Simulation summary

## β-SiC, Li(C), q = +3, Li relaxed off-site to a vacancy–interstitial-like geometry, no electron–phonon scattering, defect density 1e20 cm⁻³
HSE06 (partly with r²SCAN force constants) + T-matrix and Boltzmann transport results
remark: the same calculation in r2SCAN missed its lab check on dopants that give free carriers; the defect's scattering is probably a little low; from a small supercell, whose images affect the defect strongly
mean defect scattering rate of 2 THz phonons: 0.48 ns⁻¹
mean defect scattering rate of 3 THz phonons: 3.6 ns⁻¹
mean defect scattering rate of 4 THz phonons: 25 ns⁻¹
mean defect scattering rate of 6 THz phonons: 280 ns⁻¹
mean defect scattering rate of 8 THz phonons: 130 ns⁻¹
mean defect scattering rate of 12 THz phonons: 120 ns⁻¹